interstitial N at the (113) twin boundary of C54-TiSi2, coverage of 1.4 solute atoms per nm², with c the longest axis and a the shortest; GGA-PBEsol (remark: not checked against measurements); segregation energy from the same sort of site in bulk TiSi2 (negative if bound) (most stable site) -1.97 eV